Computed values

crystal, space group, case, method, result
InTiSBr5, P21, (001) face, the study of adsorption in HSE06+D4 (starting from r²SCAN+rVV10's structures), adsorption energy of H by HSE06+D4 -0.67 eV
ThSnTe3, Pnma, -, r²SCAN+rVV10, density 7.14 g/cm³; energy above competing phases 17 meV/atom; cohesive energy 4.42 eV/atom
CsRbIrGe, P3m1, -, r²SCAN, density 5.46 g/cm³; energy above competing phases 312 meV/atom; cohesive energy 3.05 eV/atom; states at Fermi level 0.48 per eV per atom
Sr2TiGeO6, Fm-3m, -, r²SCAN, volume 11.4 Å³ per atom
"Si: silicon with 1 B and 2 O added, and 2 Si removed, in charge state −1, structure c14b47", -, -, r²SCAN, energy from the start -0.49 eV
TiNb4Si3, I4/mcm, -, r²SCAN, magnetic moment 0.00 μB per atom
HfSnO4, Pnc2, -, HSE06, calculated band gap 4.80 eV
"Rh(111) (ε = −1.8%, T = 285 °C)", -, -, PBE, d-band centre -2.04 eV; lowest exchange energy with the second layer 0.00 eV; CO adsorption energy -1.79 eV; C-O stretch of atop CO 2034 cm⁻¹; CO coverage 0.54 ML